At the DFT (r2SCAN) level, CaRh2 (P63/mmc, No. 194) shows an average QTAIM charge of Ca of 1.33 e and an average QTAIM charge of Rh of -0.67 e.
At the DFT (r2SCAN) level, LaNi2Cu10 (Fmmm, No. 69) shows an unscreened free-carrier plasma energy ħω_p of 4.00 eV, a minimum unscreened plasma energy over polarizations of 3.67 eV, an energy of the lowest plasmon mode of 8.40 eV, a Q_LSP (−ε′/ε″) at 633 nm of 0.42, a percentage of solar radiation absorbed by an opaque slab of 34 % and a T_vis of a 10 nm film of 25 %.